[LAK] YRhIn (P-62m), r2SCAN structure: product ρλ of resistivity and mean free path (constant mean free path, along a) = 25.8 ×10⁻¹⁶ Ω m², product ρλ of resistivity and mean free path (constant mean free path, along c) = 12.3 ×10⁻¹⁶ Ω m², product ρλ of resistivity and mean free path (constant mean free path, from the conductivity's mean over directions) = 18.9 ×10⁻¹⁶ Ω m²
[LAK] Al3Os2 (I4/mmm) (remark: not checked against measurements): product ρλ of resistivity and mean free path (constant mean free path, along a) = 12.3 ×10⁻¹⁶ Ω m², product ρλ of resistivity and mean free path (constant mean free path, along c) = 40.6 ×10⁻¹⁶ Ω m², product ρλ of resistivity and mean free path (constant mean free path, averaged over directions) = 16.1 ×10⁻¹⁶ Ω m²
[hybrid DFT (HSE06)] SnAgY (P6_3mc), r2SCAN structure: product ρλ of resistivity and mean free path (constant mean free path, along a) = 71.4 ×10⁻¹⁶ Ω m², product ρλ of resistivity and mean free path (constant mean free path, along c) = 160 ×10⁻¹⁶ Ω m², product ρλ of resistivity and mean free path (constant mean free path, from the conductivity's mean over directions) = 87.6 ×10⁻¹⁶ Ω m²
[r2SCAN+SOC] Nb7As4 (C2/m), r2SCAN structure, axes b < c < a: product ρλ of resistivity and mean free path (constant mean free path, from the conductivity's mean over directions) = 23.0 ×10⁻¹⁶ Ω m²